{"compound": "AlN(101̄0) fully covered with Al–OH and N–H groups (one adsorbate per top-layer Al or N)", "system": "gain peak (mostly the O-H stretch of OH bonded to Al) in the infrared difference spectrum (after less before, reacting groups only, field normal to the surface, 20 cm-1 line width) of the step O-H* + HfCl4 → O-HfCl3* + HCl, slab model with a cell area of 0.9 nm²", "method": "r²SCAN+rVV10", "remark": "not checked against measurements; the product may have lower forms", "infrared intensity gained (per cell, as that of one line of the same height) [km/mol]": 41}
{"compound": "hydroxylated α-cristobalite SiO₂(101) (single silanols, 4.9 OH/nm²)", "system": "gain peak (mostly the O-H stretch of hydrogen-bonded OH bonded to Si) in the infrared difference spectrum (after less before, reacting groups only, field normal to the surface, 20 cm-1 line width) of the step O-HfCl3* + iPrOH → O-HfCl2(OiPr)* + HCl (earlier: HfCl4 binds at O-H and loses Cl as HCl), slab model with a cell area of 1.6 nm²", "method": "r²SCAN+rVV10", "remark": "not checked against measurements; the product may have lower forms", "infrared intensity gained (per cell, as that of one line of the same height) [km/mol]": 130}
{"compound": "clean Al(111)", "system": "gain peak (mostly the symmetric C-H stretch of CH3 bonded to Si) in the infrared difference spectrum (after less before, reacting groups only, field normal to the surface, 20 cm-1 line width) of the step SiMe3(NMe2) → SiMe3* + NMe2*, slab model with a cell area of 1.1 nm²", "method": "r²SCAN+rVV10", "remark": "not checked against measurements; the product may have lower forms", "infrared intensity gained (per cell, as that of one line of the same height) [km/mol]": 12}
{"compound": "clean Mo(110)", "system": "gain peak (mostly the umbrella of CH3 bonded to three Mo) in the infrared difference spectrum (after less before, reacting groups only, field normal to the surface, 20 cm-1 line width) of the step NMe2* → NMe* + CH3* (earlier: NMe2 is adsorbed alone), slab model with a cell area of 1.1 nm²", "method": "r²SCAN+rVV10", "remark": "not checked against measurements; the product may have lower forms", "infrared intensity gained (per cell, as that of one line of the same height) [km/mol]": 17}
{"compound": "Ge(111), with one H on each top Ge atom", "system": "gain peak (mostly the Ge-H stretch of GeH bonded to three Ge) in the infrared difference spectrum (after less before, reacting groups only, field normal to the surface, 20 cm-1 line width) of the step Ge-H* + Hf(NMe2)4 → Ge-Hf(NMe2)3* + HNMe2, 1.2 nm² cell", "method": "r²SCAN+rVV10", "remark": "not checked against measurements; the product may have lower forms", "infrared intensity gained (per cell, as that of one line of the same height) [km/mol]": 65}
{"compound": "bare Ru(0001)", "system": "gain peak (mostly the antisymmetric deformation of CH3 bonded to N; the 2nd highest in wavenumber of 3 such) in the infrared difference spectrum (after less before, reacting groups only, field normal to the surface, 20 cm-1 line width) of the step Hf(NMe2)4 → Hf(NMe2)3* + NMe2*, 1.0 nm² cell", "method": "r²SCAN+rVV10", "remark": "not checked against measurements; the product may have lower forms", "infrared intensity gained (per cell, as that of one line of the same height) [km/mol]": 2.5}